(2×1) Si(100) with Cl on every dimer atom, one each, etch step (*Si)SiCl3 + *Si-Cl → *Si-*Si + SiCl4(g) (SiCl4 leaving, with a neighbour's Cl; once the site has reacted with 2 Cl2), lateral cell area of 1.18 nm² by HSE06-D3(BJ)//r2SCAN+rVV10 (remark: r2SCAN+rVV10 missed its lab check on desorption; includes the strain of a crowded layer) -> reaction energy including product desorption -0.23 eV
3C-silicon carbide [F4̄3m, No. 216], point defect Se_C, charge +2, defect conc. 1E20 cm-3, w/o free-carrier scattering by r2SCAN + T-matrix and Boltzmann transport (remark: this method missed its lab check on dopants that give free carriers; the defect's scattering is probably a little low; may not be converged in the phonon mesh) -> phonon thermal conductivity degradation (T = 300 K) 57 %, additional thermal resistivity at 300 K 2.6 m K/kW
freestanding HfO₂ membrane with (100) faces and 6 cation layers, derived from the antipolar orthorhombic Pbca polymorph, H₂O adsorbed on both surfaces at 2 per 26 Å² each, indexed to lattice parameters 10.0, 5.2 and 5.0 Å by r2SCAN+rVV10 (remark: this method missed its lab check) -> surface energy (mean of both faces, relative to the crystal and free H2O at 0 K) -0.09 J m⁻², adsorption energy per H₂O relative to the bare film (negative if favorable) -2.016 eV
third intermediate in the aqueous cleavage of the Si-N bond of SiF3-N(SiH3)2 (a cluster model of silicon nitride) by water (helped by ethylenediamine), 3 further explicit waters, etchant at 1 mol/L, associative path; at this point: adduct by B3LYP-D4/C-PCM -> silicon–nitrogen separation along the bond to the leaving group 1.862 Å